Simulation summary

gaseous CoCl(tmeda), name: chloro(tetramethylethylenediamine)cobalt | ωB97M-V without VV10//ωB97X-D3(BJ) | dipole moment μ 9.03 D
polar orthorhombic (Pca21) Hf0.5Zr0.5O2 with Ti on 6.25% of the cation sites, on a (111) polar-phase template at +3% epitaxial strain, in its own energetically favored orientation, one Hf15Zr15Ti2O64 quasirandom configuration | LDA (remark: not checked against measurements) | total energy relative to the ferroelectric orthorhombic (Pca2_1) film 0.0 meV per formula unit
MoI3 adsorbed on the (110) facet of Mo5Si3 with Si as the terminating layer | r²SCAN+rVV10//rev-vdW-DF2 (remark: the same calculation in rev-vdW-DF2 missed its lab check) | adsorption energy E_ads (negative = bound) -5.73 eV | E_form (ref. Mo(s), HI(g), H2(g)) -5.31 eV
aqueous oxidation of the Si-Si bond of SiF-Si under the dimer of a nine-atom cage cut from Si(100) and capped with H (a cluster model of silicon) by HO2⁻, reactants plus 3 explicit H2O, etchant conc. 1 M, multistep oxidative route | ωB97M-V/C-PCM//B3LYP-D4 (remark: this method missed its lab check) | ΔG‡ at 25 °C (maximum rise in G from the reactants or any prior minimum) 27.8 kJ mol⁻¹ | log10 of the reaction rate per bond in 1/s from the Eyring equation at 25 °C with 1 M etchant 7.9